Q: What does DD-PBE0 on HSE06 geometries give for the Pd_C defect in diamond (C) (charge 0, spin 1, about C3v symmetry, nucleus: C with 4 C at 1.48 to 1.56 Å, 2.59 Å from the atom with the most spin, mean of 6 alike)?
A: The isotropic ¹³C hyperfine coupling constant is -4.57 MHz, the dipolar part of the ¹³C hyperfine interaction, (A∥ − A_iso)/2 is 0.69 MHz and the Voronoi spin population of the atom is 0.011 electrons.

Q: What does PBEsol on HSE06 geometries give for the Al_Si–Al_Si pair in 3C-SiC (3C polytype, charge -1, spin 1/2, about C2v symmetry, nucleus: C with 4 Si at 1.88 to 1.90 Å, 6.17 Å from the atom with the most spin, mean of 2 alike)?
A: The isotropic ¹³C hyperfine coupling constant is 3.18 MHz, the dipolar part of the ¹³C hyperfine interaction, (A∥ − A_iso)/2 is 2.79 MHz and the Voronoi spin population of the atom is 0.025 electrons.